Computed values

[r2SCAN+rVV10] monoclinic CaAc4S7 [Cm, monoclinic]: mean Bader effective charge QB of Ca = 1.53 e, mean Bader effective charge QB of Ac = 2.07 e, mean Bader effective charge QB of S = -1.40 e
[r2SCAN+U] α-Li3V2(PO4)3: mean Bader effective charge QB of Li = 0.91 e, mean Bader effective charge QB of V = 2.07 e, mean Bader effective charge QB of P = 3.90 e, mean Bader effective charge QB of O = -1.55 e
[r2SCAN+rVV10] triclinic C12H15Cl2CoN4O [P-1, triclinic]: mean Bader effective charge QB of Co = 1.29 e, mean Bader effective charge QB of C = 0.24 e, mean Bader effective charge QB of O = -1.23 e, mean Bader effective charge QB of N = -1.22 e, mean Bader effective charge QB of H = 0.22 e, mean Bader effective charge QB of Cl = -0.69 e
[DFT-r2SCAN] Ba2TbNbO6 [I4/m]: mean Bader effective charge QB of Ba = 1.58 e, mean Bader effective charge QB of Tb = 2.16 e, mean Bader effective charge QB of Nb = 2.87 e, mean Bader effective charge QB of O = -1.36 e
[DFT-r2SCAN] Rh5Ir4Pt [P4/mmm]: mean Bader effective charge QB of Rh = 0.13 e, mean Bader effective charge QB of Ir = -0.10 e, mean Bader effective charge QB of Pt = -0.24 e
[r2SCAN+rVV10] monoclinic YInS3 [P21/m, monoclinic]: mean Bader effective charge QB of Y = 2.05 e, mean Bader effective charge QB of In = 1.41 e, mean Bader effective charge QB of S = -1.15 e
[r2SCAN+rVV10] Cs3NaAg2As2 [Pm]: mean Bader effective charge QB of Cs = 0.68 e, mean Bader effective charge QB of Na = 0.80 e, mean Bader effective charge QB of Ag = -0.23 e, mean Bader effective charge QB of As = -1.19 e
[DFT-r2SCAN] trigonal K3Nb3O6(BO3)2 [P31m, trigonal]: mean Bader effective charge QB of K = 0.87 e, mean Bader effective charge QB of Nb = 2.92 e, mean Bader effective charge QB of B = 2.41 e, mean Bader effective charge QB of O = -1.35 e
[DFT-r2SCAN] Ca3EuZr4O12 [Pm]: mean Bader effective charge QB of Ca = 1.60 e, mean Bader effective charge QB of Eu = 1.63 e, mean Bader effective charge QB of Zr = 2.64 e, mean Bader effective charge QB of O = -1.41 e
[DFT-r2SCAN] tetragonal Sc2Au2Zn [P4/mbm, tetragonal]: mean Bader effective charge QB of Sc = 1.66 e, mean Bader effective charge QB of Au = -1.61 e, mean Bader effective charge QB of Zn = -0.10 e
[DFT-r2SCAN] DyPtGe [Pnma]: mean Bader effective charge QB of Dy = 1.68 e, mean Bader effective charge QB of Pt = -1.48 e, mean Bader effective charge QB of Ge = -0.20 e
[DFT-r2SCAN] rhombohedral LaCo2Ru [R-3m, rhombohedral]: mean Bader effective charge QB of La = 1.49 e, mean Bader effective charge QB of Co = -0.33 e, mean Bader effective charge QB of Ru = -0.82 e
[DFT-r2SCAN] tetragonal LaPd2Ge2 [P4/nmm, tetragonal]: mean Bader effective charge QB of La = 1.61 e, mean Bader effective charge QB of Pd = -0.73 e, mean Bader effective charge QB of Ge = -0.07 e
[DFT-r2SCAN] orthorhombic Sc2NiS [Cmcm, orthorhombic]: mean Bader effective charge QB of Sc = 1.56 e, mean Bader effective charge QB of Ni = -1.54 e, mean Bader effective charge QB of S = -1.59 e
[DFT-r2SCAN] monoclinic Mg8CuAg2 [C2/m, monoclinic]: mean Bader effective charge QB of Mg = 1.36 e, mean Bader effective charge QB of Cu = -3.77 e, mean Bader effective charge QB of Ag = -3.57 e
[r2SCAN+rVV10] monoclinic C5H7N3O3 [P21/c, monoclinic]: mean Bader effective charge QB of C = 0.76 e, mean Bader effective charge QB of H = 0.10 e, mean Bader effective charge QB of O = -0.74 e, mean Bader effective charge QB of N = -0.76 e
[r2SCAN+rVV10] monoclinic CaLuCuTe3 [P21/m, monoclinic]: mean Bader effective charge QB of Ca = 1.48 e, mean Bader effective charge QB of Lu = 1.80 e, mean Bader effective charge QB of Cu = 0.13 e, mean Bader effective charge QB of Te = -1.13 e
[r2SCAN+rVV10] Ba2BeNpSe5 [Cmc21]: mean Bader effective charge QB of Ba = 1.45 e, mean Bader effective charge QB of Be = 1.61 e, mean Bader effective charge QB of Np = 1.89 e, mean Bader effective charge QB of Se = -1.28 e
[DFT-r2SCAN] monoclinic KMn5Se8 [C2/m, monoclinic]: mean Bader effective charge QB of K = 0.84 e, mean Bader effective charge QB of Mn = 1.19 e, mean Bader effective charge QB of Se = -0.85 e
[DFT-r2SCAN] tetragonal Ba2Pd4Ga3Si [P-4m2, tetragonal]: mean Bader effective charge QB of Ba = 1.26 e, mean Bader effective charge QB of Pd = -0.82 e, mean Bader effective charge QB of Ga = 0.22 e, mean Bader effective charge QB of Si = 0.09 e
[DFT-r2SCAN] monoclinic Ca8InSn2 [C2/m, monoclinic]: mean Bader effective charge QB of Ca = 1.14 e, mean Bader effective charge QB of In = -3.47 e, mean Bader effective charge QB of Sn = -2.83 e
[DFT-r2SCAN] Hf2AuB2 [Cmmm]: mean Bader effective charge QB of Hf = 1.71 e, mean Bader effective charge QB of Au = -1.29 e, mean Bader effective charge QB of B = -1.07 e
[DFT-r2SCAN] orthorhombic RaTe2O6 [Cmcm, orthorhombic]: mean Bader effective charge QB of Ra = 1.73 e, mean Bader effective charge QB of Te = 2.90 e, mean Bader effective charge QB of O = -1.25 e
[DFT-r2SCAN] monoclinic Sr6Au3P [P21/c, monoclinic]: mean Bader effective charge QB of Sr = 1.30 e, mean Bader effective charge QB of Au = -1.90 e, mean Bader effective charge QB of P = -2.13 e
[DFT-r2SCAN] orthorhombic Mg2Au2Zn [Immm, orthorhombic]: mean Bader effective charge QB of Mg = 1.59 e, mean Bader effective charge QB of Au = -1.67 e, mean Bader effective charge QB of Zn = 0.17 e
[DFT-r2SCAN] orthorhombic BiRhTe [Pmn21, orthorhombic]: mean Bader effective charge QB of Bi = 0.45 e, mean Bader effective charge QB of Rh = -0.37 e, mean Bader effective charge QB of Te = -0.08 e
[DFT-r2SCAN] Ti3Fe2Ga [P4/mmm]: mean Bader effective charge QB of Ti = 1.19 e, mean Bader effective charge QB of Fe = -1.24 e, mean Bader effective charge QB of Ga = -1.08 e
[DFT-r2SCAN] trigonal BaBiIO6 [P312, trigonal]: mean Bader effective charge QB of Ba = 1.71 e, mean Bader effective charge QB of Bi = 1.98 e, mean Bader effective charge QB of I = 3.61 e, mean Bader effective charge QB of O = -1.22 e
[DFT-r2SCAN] trigonal Sr3MgRh2O9 [P-3m1, trigonal]: mean Bader effective charge QB of Sr = 1.64 e, mean Bader effective charge QB of Mg = 1.77 e, mean Bader effective charge QB of Rh = 1.84 e, mean Bader effective charge QB of O = -1.15 e
[DFT-r2SCAN] monoclinic KLiCdO2 [C2/m, monoclinic]: mean Bader effective charge QB of K = 0.81 e, mean Bader effective charge QB of Li = 0.88 e, mean Bader effective charge QB of Cd = 1.05 e, mean Bader effective charge QB of O = -1.37 e
[DFT-r2SCAN] MoPd6Sn [P4/mmm]: mean Bader effective charge QB of Mo = 1.03 e, mean Bader effective charge QB of Pd = -0.30 e, mean Bader effective charge QB of Sn = 0.79 e
[DFT-r2SCAN] NbCrAlC [P63mc]: mean Bader effective charge QB of Nb = 0.98 e, mean Bader effective charge QB of Cr = 0.82 e, mean Bader effective charge QB of Al = -0.12 e, mean Bader effective charge QB of C = -1.68 e